Relaxed structures from a DFT study of these cases:
- an O vacancy with added 2 H near the interface of amorphous HfO2 on amorphous SiO2
- an O vacancy near the interface of amorphous HfO2 on amorphous SiO2

They can include metastable forms and reference structures, such as a clean host or a free molecule. Learned potentials proposed many of the starting structures, and made any amorphous part.

A periodic cell (H2Hf40O149Si35), relaxed in r2SCAN:
226
Lattice="11 0 0 0 11 0 0 0 24.3671" pbc="T T T"
O 7.024 3.646 0.137
Hf 8.029 7.367 0.148
Si 8.023 2.344 0.205
Hf 3.234 10.752 0.3
O 0.793 8.607 0.508
O 1.148 3.274 0.556
O 7.094 1.188 0.937
Hf 4.337 7.615 0.928
O 9.339 2.802 1.077
Hf 10.614 4.673 1.14
O 8.724 5.731 1.295
O 6.256 8.061 1.292
Hf 10.791 10.21 1.256
O 1.507 0.267 1.375
O 9.044 8.663 1.478
Hf 7.331 10.081 1.56
O 3.939 0.862 1.906
O 3.383 9.272 1.916
O 9.175 0.168 2.049
Hf 2.259 2.212 2.099
O 0.507 6.045 2.327
O 4.258 3.295 2.404
O 3.413 6.738 2.483
Hf 5.694 1.897 2.681
O 7.438 2.911 2.949
O 5.849 10.775 2.904
Hf 7.827 4.909 2.962
O 0.217 9.109 3.016
O 0.336 1.88 3.095
Hf 9.321 1.922 3.139
O 1.922 3.943 3.157
O 9.814 4.178 3.217
Hf 1.671 7.657 3.262
O 5.912 5.434 3.38
O 7.681 9.274 3.428
Hf 3.831 4.964 3.538
Hf 3.667 10.499 3.534
Hf 9.401 8.293 3.581
O 2.596 1.154 4.001
O 8.259 6.631 4.01
Hf 0.361 5.072 4.314
O 8.257 0.623 4.438
O 2.694 8.851 4.518
O 5.423 1.666 4.638
O 2.184 6.076 4.625
O 10.908 7.115 4.623
Hf 6.676 10.226 4.889
Hf 1.083 1.98 5.096
O 9.944 2.347 5.231
O 7.54 4.411 5.245
O 4.694 10.203 5.177
O 3.901 3.898 5.266
Hf 6.578 6.293 5.321
O 6.206 8.26 5.363
O 4.557 6.301 5.515
O 0.26 0.152 5.566
O 9.371 8.984 5.562
O 1.295 3.901 5.679
O 10.123 5.236 6.088
Hf 4.221 8.367 6.117
Hf 9.229 0.352 6.176
Hf 4.411 2.226 6.308
Hf 8.883 3.647 6.45
Hf 2.814 5.205 6.544
Hf 9.911 7.236 6.534
O 2.404 1.614 6.684
O 7.394 10.621 6.762
O 7.922 6.664 6.911
Hf 1.058 10.018 6.982
O 2.975 9.759 7.055
O 8.37 1.839 7.236
O 0.586 8.111 7.295
O 4.944 0.575 7.448
O 3.212 7.047 7.437
O 5.894 2.922 7.533
O 1.232 5.559 7.849
O 0.009 2.881 7.882
O 3.399 3.739 7.909
O 5.122 8.804 7.89
O 10.168 10.563 7.923
Hf 6.718 1.022 8.262
O 5.672 5.778 8.305
O 8.734 4.254 8.404
Hf 1.78 2.134 8.64
O 1.587 10.986 8.688
Hf 3.857 10.467 8.826
H 9.212 1.654 8.915
Hf 10.795 4.604 8.932
Hf 7.687 6.067 8.872
O 9.743 6.649 8.892
Hf 1.813 7.285 8.944
Hf 5.104 3.976 9.193
Hf 4.874 7.476 9.348
O 3.574 1.519 9.462
O 3.178 8.682 9.562
O 6.187 10.55 9.586
O 8.721 1.282 9.675
O 6.975 7.699 9.728
H 1.364 3.696 9.814
Hf 10.665 10.637 9.812
O 3.398 6.129 9.938
O 0.576 8.804 9.884
O 6.161 2.283 10.005
O 6.904 4.714 10.237
O 0.512 1.387 10.368
O 0.829 6.057 10.377
Hf 8.049 3.106 10.648
O 9.973 3.843 10.731
O 9.207 9.344 10.666
Hf 10.326 7.496 10.842
Hf 7.153 9.432 10.927
O 4.008 3.815 10.953
O 5.135 8.462 11.226
O 3.88 10.725 11.221
Hf 4.212 1.803 11.423
Hf 2.456 5.163 11.567
O 8.767 6.585 11.739
Hf 0.466 2.891 11.8
Si 4.173 9.424 12.134
O 7.404 10.96 12.137
O 2.487 1.961 12.41
O 7.92 2.526 12.472
O 0.366 7.422 12.515
O 5.504 1.659 12.877
O 7.18 8.22 12.904
O 2.892 8.759 12.879
Si 7.06 1.254 13.037
O 0.853 4.437 13.188
O 3.336 5.92 13.208
Si 8.265 7.009 13.203
O 5.168 9.804 13.396
O 0.284 1.845 13.56
Si 1.806 1.447 13.817
O 2.007 10.882 13.965
O 7.598 5.816 14.055
Si 10.999 7.497 14.08
O 9.391 7.745 14.108
Si 6.116 8.701 14.099
Si 2.253 9.348 14.267
O 5.309 7.355 14.416
Si 4.267 6.082 14.49
O 7.456 0.948 14.574
O 9.551 4.208 14.559
Si 0.14 4.612 14.651
O 5.019 4.652 14.7
O 0.848 8.707 14.704
O 2.646 2.169 14.977
O 0.31 6.193 14.962
Si 8.24 4.876 15.226
O 7.043 9.393 15.23
O 3.266 9.203 15.519
Si 7.653 10.847 15.716
O 7.15 3.828 15.82
O 3.539 6.356 15.932
O 0.656 3.866 15.988
Si 5.535 3.873 16.026
O 4.914 2.388 16.218
O 9.197 10.86 16.232
Si 3.374 1.936 16.394
O 8.706 5.83 16.451
O 3.188 0.424 16.889
O 0.313 1.36 16.863
O 6.807 0.239 17.032
Si 3.376 9.843 16.995
Si 0.914 2.854 17.211
O 4.982 4.676 17.339
Si 4.326 6.166 17.339
Si 10.005 0.583 17.445
O 2.515 2.81 17.457
O 5.633 7.112 17.496
O 4.832 9.617 17.6
Si 8.925 5.752 18.041
O 2.397 9.084 18.032
Si 6.174 10.278 18.143
O 9.145 1.709 18.261
O 8.779 4.237 18.548
O 10.317 6.449 18.461
O 3.307 6.575 18.524
O 7.101 9.007 18.536
O 0.215 3.303 18.606
O 10.37 10.483 18.578
Si 6.561 7.494 18.762
O 7.817 6.541 18.859
Si 9.683 3.021 19.057
Si 2.639 7.927 19.148
O 5.936 0.155 19.467
O 1.234 7.553 19.764
Si 10.693 7.169 19.858
Si 9.877 10.136 20.085
O 5.82 7.256 20.172
O 9.867 8.528 20.203
O 3.562 8.477 20.384
O 8.406 10.718 20.424
Si 6.979 0.436 20.658
O 9.575 2.878 20.676
O 7.138 2.029 20.799
O 10.454 6.123 21.084
O 10.905 10.842 21.136
Si 4.654 7.604 21.218
Si 8.269 2.822 21.634
O 3.897 6.279 21.766
O 7.715 4.285 22.035
O 6.3 10.898 22.01
O 5.381 8.446 22.417
O 1.012 7.524 22.537
Si 0.397 0.293 22.6
O 0.952 1.835 22.596
Si 10.652 6.578 22.629
O 2.557 4.093 22.799
O 5.15 4.204 22.759
Si 3.829 5.134 22.93
O 8.512 2.029 23.045
O 1.71 10.269 22.97
O 9.399 7.438 23.135
Si 6.097 9.744 23.085
Si 6.643 4.603 23.22
Si 1.911 2.786 23.523
Si 1.602 8.643 23.5
O 6.732 6.136 23.643
O 10.834 5.362 23.684
O 10.387 10.947 23.786
O 3.176 8.6 23.87
O 7.486 9.382 23.856
O 3.022 1.786 24.167
O 3.88 5.918 24.339
O 5.184 10.31 24.305

A periodic cell (H2Hf40O149Si35, charge +4), relaxed in r2SCAN:
226
Lattice="11 0 0 0 11 0 0 0 24.3671" pbc="T T T"
Hf 8.017 7.382 0.029
O 7.029 3.695 0.128
Si 7.986 2.365 0.17
Hf 3.262 10.711 0.229
O 0.793 8.608 0.485
O 1.179 3.276 0.577
O 7.02 1.234 0.918
Hf 4.321 7.549 0.899
O 9.308 2.799 1.063
Hf 10.593 4.637 1.07
O 6.23 8.036 1.234
Hf 10.768 10.23 1.212
O 1.534 0.219 1.313
O 8.723 5.788 1.296
O 9.011 8.677 1.38
Hf 7.243 10.059 1.453
O 3.922 0.833 1.875
O 3.362 9.212 1.882
O 9.07 0.129 1.953
Hf 2.192 2.077 2.047
O 0.604 5.857 2.32
O 4.152 3.303 2.468
O 3.373 6.647 2.477
Hf 5.646 1.901 2.592
O 7.354 2.971 2.918
Hf 7.813 4.941 2.9
O 5.784 10.763 2.885
O 0.212 1.61 3.027
Hf 9.248 1.884 3.042
O 0.184 9.069 2.956
O 9.737 4.165 3.195
Hf 1.605 7.599 3.204
O 7.568 9.211 3.322
O 5.873 5.461 3.445
Hf 9.313 8.276 3.393
O 1.683 3.558 3.489
Hf 3.651 10.42 3.48
Hf 3.878 4.98 3.591
O 2.546 1.008 3.933
O 8.219 6.614 4.079
Hf 0.314 4.95 4.314
O 8.193 0.614 4.352
O 10.853 7.064 4.44
O 2.717 8.717 4.498
O 5.484 1.644 4.593
O 2.119 5.943 4.656
Hf 6.614 10.2 4.794
Hf 1.117 1.982 4.971
O 9.944 2.399 5.193
O 4.608 10.218 5.227
O 7.39 4.391 5.35
O 3.889 3.888 5.36
Hf 6.511 6.288 5.351
O 6.106 8.258 5.38
O 9.282 9.041 5.354
O 4.467 6.322 5.514
O 0.268 0.202 5.751
O 1.192 3.795 5.988
O 10.083 5.248 5.998
Hf 9.19 0.387 6.062
Hf 4.115 8.369 6.082
Hf 4.56 2.182 6.226
Hf 9.844 7.304 6.229
Hf 8.839 3.685 6.382
Hf 2.724 5.164 6.544
O 2.554 1.616 6.553
O 7.283 10.692 6.669
O 7.976 6.686 6.916
O 8.396 1.879 7.166
O 0.447 8.071 7.153
Hf 0.751 10.113 7.326
O 4.888 0.574 7.548
O 3.14 7.005 7.456
O 2.696 9.72 7.478
O 5.932 2.895 7.639
O 5.067 8.739 7.901
O 9.742 10.412 7.854
O 3.429 3.771 8
O 1.167 5.512 8.064
Hf 6.783 0.947 8.184
O 5.741 5.776 8.204
Hf 2.147 2.172 8.431
O 8.982 4.223 8.465
O 0.757 0.731 8.651
Hf 7.751 6.09 8.825
Hf 1.697 7.487 8.761
Hf 4.085 10.279 8.945
Hf 5.08 4.045 9.247
O 9.733 6.691 9.216
Hf 10.749 4.925 9.363
Hf 4.936 7.366 9.355
O 3.404 1.23 9.527
O 0.499 9.1 9.547
O 8.415 1.228 9.608
O 6.152 10.473 9.592
O 7.004 7.654 9.736
O 3.207 8.455 9.722
Hf 10.091 0.031 9.768
O 1.058 3.314 9.822
O 3.822 5.793 10.046
O 6.916 4.68 10.132
O 5.962 2.3 10.167
H 0.573 2.598 10.344
Hf 8.03 3.045 10.418
O 1.014 6.288 10.54
O 9.122 9.446 10.679
Hf 10.433 7.881 10.893
O 3.731 3.548 11.021
O 9.767 3.96 10.986
Hf 7.1 9.365 10.999
O 10.692 1.411 11.126
O 5.199 8.344 11.277
O 3.968 10.605 11.308
Hf 4.377 1.65 11.412
Hf 2.624 5.172 11.509
O 9.082 6.754 11.886
O 7.37 10.956 12.109
Si 4.254 9.294 12.224
O 2.442 1.761 12.44
O 8.141 2.402 12.408
H 2.123 2.676 12.376
Hf 10.232 2.647 12.595
O 0.364 8.169 12.566
O 5.605 1.744 12.931
O 0.931 4.022 12.962
O 7.337 8.234 12.99
O 3.049 8.592 13.031
Si 7.118 1.215 13.056
O 3.484 5.9 13.051
Si 8.477 7.084 13.327
O 5.301 9.762 13.402
Si 1.794 1.262 13.933
O 0.232 1.596 13.911
O 2.07 10.72 13.936
O 7.825 5.812 14.08
Si 0.12 7.676 14.085
Si 6.235 8.688 14.173
O 9.707 4.054 14.265
O 0.518 6.131 14.336
Si 0.336 4.563 14.447
Si 4.386 6.057 14.407
O 5.436 7.31 14.39
O 9.527 7.789 14.351
Si 2.436 9.241 14.411
O 7.607 0.932 14.553
O 5.117 4.62 14.568
O 2.695 2.114 14.933
O 1.11 8.542 14.997
Si 8.423 4.744 15.146
O 7.133 9.408 15.297
O 3.536 9.288 15.572
O 7.246 3.783 15.701
O 3.508 6.3 15.747
Si 7.757 10.869 15.771
Si 5.617 3.891 15.945
O 0.769 3.962 15.851
O 4.941 2.435 16.189
O 9.3 10.944 16.249
Si 3.399 1.98 16.399
O 9.219 5.419 16.354
O 3.101 0.49 16.901
O 0.357 1.502 16.86
O 6.891 0.306 17.043
Si 3.429 9.927 17.066
Si 0.952 2.999 17.17
O 5.105 4.811 17.186
Si 4.227 6.193 17.221
O 2.557 2.952 17.383
Si 10.074 0.696 17.477
O 5.311 7.368 17.453
O 4.831 9.871 17.763
Si 8.966 5.74 17.935
O 2.42 9.039 17.944
O 7.624 6.559 18.068
Si 6.245 10.398 18.206
O 9.211 1.843 18.259
O 3.101 6.434 18.349
O 10.218 6.597 18.445
O 0.204 3.537 18.496
O 7.084 9.047 18.524
Si 6.484 7.538 18.567
O 10.426 10.585 18.592
O 8.742 4.371 18.745
Si 2.624 7.848 19.038
Si 9.727 3.15 19.086
O 6.045 0.301 19.499
O 1.227 7.609 19.737
Si 10.684 7.243 19.845
O 5.973 7.119 20.05
Si 9.926 10.204 20.092
O 3.681 8.335 20.176
O 9.871 8.597 20.212
O 8.474 10.807 20.453
Si 7.067 0.555 20.699
O 9.707 2.932 20.702
O 7.239 2.146 20.799
O 10.463 6.147 21.03
Si 4.773 7.533 21.067
O 10.99 10.872 21.12
Si 8.382 2.898 21.64
O 4.003 6.255 21.705
O 6.357 0.017 22.041
O 7.833 4.356 22.065
O 5.428 8.508 22.214
O 1.054 7.481 22.525
Si 0.449 0.308 22.586
O 0.985 1.851 22.608
Si 10.681 6.557 22.58
O 5.201 4.168 22.695
O 2.595 4.089 22.777
Si 3.886 5.112 22.863
O 8.546 2.058 23.045
Si 6.108 9.761 22.981
O 1.748 10.258 22.966
O 9.44 7.426 23.095
Si 6.671 4.619 23.171
Si 1.953 2.798 23.514
Si 1.619 8.618 23.479
O 10.826 5.326 23.637
O 6.701 6.16 23.583
O 3.203 8.567 23.839
O 7.482 9.361 23.775
O 10.415 10.96 23.756
O 3.035 1.778 24.181
O 3.916 5.879 24.289
O 5.223 10.275 24.268

A periodic cell (H2Hf40O149Si35, charge +4), relaxed in r2SCAN:
226
Lattice="11 0 0 0 11 0 0 0 24.3671" pbc="T T T"
Si 7.963 2.405 0.22
O 7.066 3.806 0.24
Hf 3.272 10.732 0.262
O 0.767 8.653 0.449
O 1.207 3.291 0.581
O 6.981 1.289 0.947
Hf 4.327 7.576 0.919
O 9.297 2.844 1.085
Hf 10.651 4.678 1.05
O 8.812 5.848 1.161
O 6.238 8.07 1.212
Hf 10.764 10.264 1.227
O 1.547 0.23 1.342
O 9.011 8.718 1.345
Hf 7.224 10.085 1.445
O 9.046 0.163 1.937
O 3.923 0.842 1.92
O 3.368 9.229 1.922
Hf 2.19 2.09 2.076
O 0.61 5.902 2.321
O 4.122 3.301 2.484
O 3.381 6.661 2.494
Hf 7.798 4.928 2.641
Hf 5.628 1.916 2.677
O 0.166 9.057 2.941
O 5.791 10.773 2.923
O 0.206 1.608 3.023
O 7.356 2.978 2.979
Hf 9.243 1.9 3.054
O 9.705 4.22 3.148
Hf 1.619 7.62 3.234
O 7.562 9.182 3.279
O 5.893 5.38 3.396
Hf 9.299 8.225 3.353
O 1.626 3.573 3.489
Hf 3.659 10.438 3.525
Hf 3.879 4.989 3.606
O 8.179 6.517 3.916
O 2.557 1.039 4.002
O 8.174 0.597 4.344
Hf 0.268 4.983 4.312
O 10.847 7.091 4.455
O 2.722 8.73 4.534
O 5.405 1.663 4.651
O 2.099 5.957 4.663
Hf 6.643 10.13 4.8
Hf 1.095 2.024 4.985
O 9.91 2.411 5.164
O 4.641 10.182 5.25
O 3.785 3.831 5.328
Hf 6.564 6.227 5.265
O 9.198 8.995 5.297
O 6.124 8.21 5.381
O 4.492 6.263 5.454
O 7.256 4.369 5.646
O 0.221 0.216 5.661
Hf 9.159 0.392 6.048
O 1.13 3.826 5.998
O 10.018 5.293 5.955
Hf 4.165 8.316 6.082
Hf 4.441 2.156 6.291
Hf 9.885 7.37 6.264
Hf 8.85 3.689 6.416
Hf 2.708 5.155 6.531
O 2.389 1.553 6.699
O 7.29 10.662 6.677
O 8.01 6.758 6.901
O 0.464 8.262 7.127
O 8.388 1.865 7.182
Hf 0.856 10.324 7.277
O 3.191 6.975 7.454
O 2.696 9.64 7.533
O 4.854 0.526 7.565
O 5.886 2.82 7.632
O 9.805 10.347 7.778
O 3.452 3.715 7.933
O 1.101 5.651 7.931
O 5.077 8.705 7.912
Hf 6.756 0.923 8.184
O 5.76 5.742 8.195
O 9.057 4.201 8.463
Hf 2.09 2.268 8.624
O 0.665 0.821 8.737
Hf 1.698 7.596 8.677
Hf 7.778 6.078 8.777
Hf 4.099 10.24 8.975
Hf 5.132 4.018 9.211
O 9.737 6.656 9.248
Hf 10.873 4.923 9.339
Hf 4.914 7.3 9.346
O 8.485 1.147 9.592
O 3.362 1.2 9.577
O 0.481 9.139 9.625
O 6.152 10.435 9.595
O 3.208 8.426 9.739
Hf 10.053 10.837 9.697
O 6.987 7.586 9.75
O 1.403 3.678 9.933
O 3.81 5.704 9.982
O 6.057 2.193 10.106
O 6.981 4.607 10.079
Hf 8.102 2.98 10.347
O 1.031 6.341 10.486
O 9.071 9.299 10.634
O 9.922 3.7 10.889
Hf 10.476 7.8 10.926
O 3.964 3.499 10.988
Hf 7.069 9.299 11.006
O 5.176 8.273 11.272
O 3.986 10.563 11.285
Hf 4.513 1.615 11.386
Hf 2.59 4.96 11.376
O 10.66 0.931 11.472
H 1.881 1.264 11.656
O 9.176 6.651 11.98
O 7.428 10.93 12.058
H 10.815 0.294 12.189
Si 4.243 9.246 12.203
O 2.443 1.699 12.317
O 8.193 2.397 12.374
O 0.339 8.23 12.615
Hf 10.263 2.74 12.651
O 5.683 1.713 12.941
Si 7.2 1.181 13.018
O 0.837 4.101 13.019
O 3.413 5.789 12.961
O 7.347 8.182 12.963
O 3.031 8.601 13.044
O 5.328 9.73 13.344
Si 8.506 7.075 13.368
Si 1.864 1.323 13.877
O 0.29 1.602 13.887
O 2.117 10.769 13.977
O 7.819 5.84 14.15
Si 0.103 7.74 14.139
Si 6.219 8.63 14.133
O 9.67 4.044 14.289
Si 4.313 6.011 14.301
O 5.38 7.268 14.286
O 0.454 6.195 14.45
O 9.505 7.857 14.389
Si 2.456 9.272 14.428
O 7.714 0.871 14.502
Si 0.301 4.626 14.498
O 5.087 4.599 14.528
O 2.777 2.213 14.823
O 1.113 8.612 15.027
Si 8.391 4.735 15.183
O 7.114 9.355 15.261
O 3.576 9.277 15.579
O 7.209 3.779 15.712
O 3.463 6.302 15.659
Si 7.742 10.817 15.737
Si 5.581 3.916 15.925
O 0.724 3.972 15.877
O 4.929 2.46 16.21
Si 3.384 2.011 16.339
O 9.252 10.893 16.315
O 9.21 5.372 16.395
O 3.064 0.504 16.771
O 6.788 0.297 16.928
O 0.294 1.506 16.86
O 5.067 4.867 17.14
Si 4.185 6.246 17.134
Si 3.407 9.96 17.052
Si 0.907 2.993 17.18
O 2.516 2.934 17.345
O 5.266 7.431 17.374
Si 10.028 0.696 17.508
O 2.374 9.088 17.918
O 4.746 9.952 17.872
Si 8.914 5.745 17.957
O 7.554 6.55 18.016
Si 6.216 10.44 18.167
O 9.166 1.852 18.287
O 3.066 6.489 18.27
O 7.055 9.078 18.448
O 0.175 3.526 18.518
O 10.137 6.642 18.454
Si 6.438 7.572 18.497
O 10.411 10.611 18.636
O 8.716 4.392 18.803
Si 2.589 7.884 18.996
Si 9.696 3.156 19.118
O 6.124 0.387 19.435
O 1.189 7.64 19.681
Si 10.655 7.272 19.84
O 5.936 7.173 19.99
Si 9.921 10.228 20.136
O 3.629 8.334 20.166
O 9.851 8.62 20.25
O 8.478 10.84 20.52
Si 7.067 0.599 20.699
O 9.692 2.939 20.737
O 7.222 2.191 20.833
O 10.5 6.157 21.017
Si 4.752 7.557 21.039
O 0.004 10.887 21.146
Si 8.369 2.926 21.68
O 4.042 6.253 21.695
O 6.287 0.044 21.995
O 7.857 4.391 22.131
O 5.407 8.537 22.186
O 1.107 7.523 22.492
Si 0.475 0.345 22.602
O 1.018 1.886 22.604
Si 10.748 6.582 22.558
O 2.637 4.101 22.786
O 5.238 4.186 22.758
Si 3.916 5.134 22.875
Si 6.084 9.793 22.956
O 1.776 10.3 22.974
O 8.488 2.088 23.089
O 9.498 7.456 23.05
Si 6.694 4.678 23.227
Si 1.99 2.813 23.523
Si 1.633 8.66 23.473
O 10.92 5.363 23.618
O 6.707 6.226 23.591
O 7.478 9.416 23.728
O 10.442 0.028 23.777
O 3.208 8.601 23.87
O 3.058 1.786 24.2
O 3.926 5.915 24.291
Hf 8.062 7.465 24.321
O 5.232 10.301 24.271

A periodic cell (H2Hf40O149Si35, charge +4), relaxed in r2SCAN:
226
Lattice="11 0 0 0 11 0 0 0 24.3671" pbc="T T T"
Si 7.953 2.391 0.245
O 7.047 3.788 0.275
Hf 3.256 10.716 0.261
O 0.755 8.634 0.449
O 1.199 3.274 0.589
Hf 4.325 7.566 0.913
O 6.968 1.268 0.959
O 9.291 2.835 1.101
Hf 10.65 4.669 1.066
O 8.811 5.827 1.167
O 6.234 8.067 1.232
Hf 10.754 10.245 1.225
O 1.536 0.215 1.35
O 9.002 8.703 1.355
Hf 7.218 10.066 1.452
O 9.047 0.156 1.941
O 3.915 0.823 1.918
O 3.347 9.207 1.926
Hf 2.186 2.078 2.077
O 0.61 5.897 2.333
O 4.126 3.285 2.476
O 3.389 6.649 2.49
Hf 5.63 1.898 2.665
Hf 7.802 4.908 2.652
O 0.167 9.043 2.942
O 5.782 10.75 2.919
O 0.215 1.605 3.031
O 7.359 2.956 2.985
Hf 9.25 1.888 3.065
O 9.712 4.21 3.165
Hf 1.629 7.613 3.229
O 7.573 9.189 3.296
O 5.901 5.369 3.394
Hf 9.301 8.22 3.369
O 1.631 3.568 3.492
Hf 3.658 10.423 3.523
Hf 3.891 4.975 3.593
O 8.184 6.512 3.914
O 2.577 1.04 4.019
Hf 0.278 4.979 4.328
O 8.183 0.592 4.353
O 10.858 7.083 4.473
O 2.728 8.719 4.54
O 5.433 1.63 4.643
O 2.114 5.947 4.657
Hf 6.641 10.14 4.808
Hf 1.102 2.024 4.985
O 9.92 2.41 5.173
O 3.803 3.808 5.316
Hf 6.579 6.222 5.269
O 9.214 8.991 5.315
O 4.636 10.183 5.255
O 4.501 6.248 5.446
O 6.128 8.207 5.37
O 0.221 0.213 5.631
O 7.282 4.362 5.621
O 1.155 3.818 6.009
O 10.038 5.281 5.988
Hf 9.164 0.377 6.059
Hf 4.183 8.313 6.082
Hf 4.441 2.115 6.263
Hf 9.914 7.375 6.281
Hf 8.861 3.675 6.417
Hf 2.756 5.159 6.512
O 2.374 1.51 6.72
O 7.307 10.649 6.687
O 8.027 6.751 6.885
O 0.478 8.316 7.122
O 8.388 1.859 7.184
Hf 0.904 10.374 7.254
O 3.263 6.96 7.474
O 2.711 9.599 7.55
O 4.873 0.511 7.554
O 5.872 2.814 7.579
O 1.117 5.737 7.842
O 9.857 10.387 7.803
O 3.443 3.719 7.928
O 5.11 8.715 7.901
Hf 6.762 0.938 8.192
O 5.79 5.73 8.159
O 9.097 4.159 8.488
Hf 2.123 2.267 8.643
Hf 1.748 7.662 8.64
O 0.735 0.793 8.749
Hf 7.79 6.07 8.764
Hf 4.142 10.238 8.991
Hf 5.161 3.99 9.185
Hf 10.918 4.975 9.198
O 9.748 6.678 9.214
Hf 4.941 7.29 9.313
O 3.423 1.196 9.559
O 8.523 1.158 9.602
O 6.186 10.435 9.589
O 7.018 7.585 9.722
O 3.25 8.428 9.74
O 0.519 9.143 9.66
Hf 10.094 10.868 9.717
O 1.301 3.671 9.901
O 3.834 5.714 9.969
O 6.127 2.238 10.054
O 6.991 4.638 10.08
Hf 8.026 2.95 10.381
O 1.059 6.344 10.411
O 9.108 9.296 10.637
O 3.93 3.492 10.874
Hf 10.518 7.805 10.892
Hf 7.094 9.29 10.993
O 9.745 4.132 11.107
O 10.761 1.291 11.222
O 5.207 8.245 11.248
H 0.729 1.208 11.341
Hf 2.605 4.968 11.324
O 3.986 10.517 11.262
Hf 4.238 1.593 11.5
H 9.466 4.999 11.547
O 9.202 6.553 11.966
O 7.491 10.892 12.06
Si 4.259 9.207 12.182
O 2.448 1.769 12.35
O 8.218 2.353 12.372
O 0.402 8.068 12.59
Hf 10.296 2.685 12.744
O 5.666 1.673 12.845
O 3.412 5.76 12.929
O 7.37 8.124 12.928
Si 7.176 1.145 12.988
O 0.79 4.075 13.097
O 3.063 8.572 13.052
O 5.364 9.694 13.306
Si 8.527 7.027 13.352
Si 1.906 1.332 13.829
O 0.294 1.522 13.891
O 2.239 10.787 13.971
O 7.831 5.806 14.145
Si 0.138 7.698 14.138
Si 6.241 8.584 14.099
Si 4.303 5.986 14.279
O 5.388 7.23 14.256
O 9.531 7.834 14.338
O 9.649 4.004 14.358
Si 2.49 9.281 14.424
O 7.64 0.862 14.495
O 5.062 4.569 14.521
Si 0.279 4.602 14.581
O 0.457 6.171 14.555
O 2.686 2.222 14.904
O 1.117 8.641 14.982
Si 8.363 4.711 15.216
O 7.133 9.311 15.226
O 3.449 6.297 15.63
O 3.584 9.244 15.605
O 7.17 3.765 15.732
Si 7.689 10.797 15.719
Si 5.538 3.893 15.93
O 0.694 3.951 15.96
O 4.885 2.443 16.227
O 9.183 10.906 16.328
Si 3.339 1.987 16.378
O 9.171 5.361 16.425
O 3.053 0.471 16.798
O 6.682 0.238 16.88
O 0.252 1.48 16.902
O 5.024 4.857 17.133
Si 4.152 6.24 17.115
Si 3.385 9.928 17.077
Si 0.883 2.953 17.244
O 2.488 2.885 17.427
O 5.237 7.421 17.361
Si 9.974 0.679 17.53
O 2.327 9.059 17.92
Si 8.871 5.724 17.986
O 7.506 6.519 18.03
O 4.689 9.918 17.962
Si 6.174 10.415 18.166
O 9.119 1.833 18.323
O 3.033 6.475 18.252
O 7.027 9.059 18.441
O 10.087 6.633 18.478
Si 6.399 7.558 18.494
O 0.146 3.489 18.577
O 10.345 10.574 18.642
O 8.685 4.373 18.835
Si 2.551 7.857 18.997
Si 9.66 3.133 19.154
O 6.149 0.399 19.407
O 1.156 7.602 19.686
Si 10.622 7.25 19.861
O 5.897 7.165 19.987
O 3.583 8.302 20.179
Si 9.891 10.205 20.155
O 9.829 8.599 20.286
O 8.459 10.823 20.568
Si 7.044 0.582 20.707
O 9.657 2.918 20.772
O 7.184 2.174 20.873
O 10.474 6.13 21.034
Si 4.718 7.533 21.043
O 10.994 10.874 21.141
Si 8.336 2.908 21.712
O 4.024 6.22 21.696
O 6.236 0.004 21.977
O 7.832 4.375 22.167
O 5.38 8.5 22.2
O 1.092 7.506 22.492
Si 0.46 0.328 22.599
O 1 1.868 22.609
Si 10.735 6.561 22.569
O 2.617 4.081 22.789
O 5.217 4.165 22.791
Si 3.894 5.114 22.885
Si 6.062 9.763 22.956
O 1.761 10.283 22.974
O 8.466 2.067 23.116
O 9.485 7.432 23.067
Si 6.67 4.661 23.264
Si 1.973 2.794 23.527
Si 1.618 8.643 23.471
O 10.919 5.347 23.632
O 6.678 6.208 23.634
O 7.46 9.394 23.727
O 10.428 0.005 23.775
O 3.193 8.588 23.871
O 3.044 1.768 24.2
O 3.896 5.906 24.295
Hf 8.052 7.448 24.337
O 5.215 10.275 24.274
